GaN, slab model of the (110) surface, approximately 11 Å thick, with Al on the outermost Ga sites by DFT-PBEsol => ⟨d_NN⟩ 1.891 angstrom, vertical distance between the top and bottom atoms 9.477 angstrom, separation between a replacement atom and the closest atom in the rest of the thin film 1.798 angstrom
InGaS3 in R3c, (11-20) slab, 9.7 Å slab by PW91 => electron affinity 5.41 eV
3R-MoSSe in R3m, sheet, 2 layers by PET-OMAD-S+D3(BJ) (machine-learned potential) => cleavage energy E_cl 0.93 J m⁻²
Pt3PdBi8 in R-3, (0001) slab, 7.8 Å slab by DFT-PBE => ⟨d_NN⟩ 2.774 angstrom, slab thickness d between the centres of the outermost atoms 6.321 angstrom, separation of the closest pair of atoms 2.749 angstrom
SnMgO2 in P21/m, Ga replacing Sn (Ga_Sn), substitution level 1/8 by WC => net spin magnetization integrated over the cell 1 Bohr magnetons, largest single-site spin moment (m_max) 0.462 Bohr magnetons
ordered In0.3Ga0.5Al0.2As in Pm by DFT-PBE => atomic volume 25.4 Å^3/atom
Sc3In4GaBAl3N12 in P3 by DFT-r2SCAN => m_e* 0.22 m₀
Sb4Se3SI4 in Pm by r²SCAN+rVV10 (remark: doubtful: it includes the strain energy of another functional's geometry) => energy relative to the composition-weighted average of SbSeI and SbSI in their Pnma forms 1.860 meV/atom
RuCuAl4 in I422 by DFT-PBEsol => atomic volume 15.1 Å^3/atom
K2PtBr4 in P4/mmm, Se replacing Br (Se_Br), +2.4% biaxial strain in the (001) plane (indexed on the ordered cell), 25% Se doping by DFT-PBE => lattice constant a 7.679 angstrom, unit cell dimension c 4.148 angstrom, mean distance between the dopant and the closest atom 2.358 angstrom, volume change per atom -5.757 %
Na4RuPtSb4 in P-1, neutral Sb vacancy (V_Sb), vs. pure elements, 30 atoms/cell by PET-OMAD-S (machine-learned potential) => formation enthalpy 1.38 eV
ordered Ba0.5Sr0.5TiO3 in I4mm, neutral Ba vacancy (V_Ba), vs. pure elements, 40 atoms/cell by SevenNet-0 (machine-learned potential) => formation enthalpy 7.84 eV